When a bilayer of GaSe-type GaInSe2 (Se-Ga-In-Se from the bottom) in AbbA AccA stacking (sites lettered from the bottom, anions in capitals) is calculated with r2SCAN+rVV10 (remark: not checked against measurements), the energy difference from the AbbA BaaB stacking is 73.90 meV per unit cell, the perpendicular distance between facing atomic planes of neighbouring layers is 3.902 angstrom and the Δφ (electrostatic potential in vacuum, above minus below) is -460.0 mV.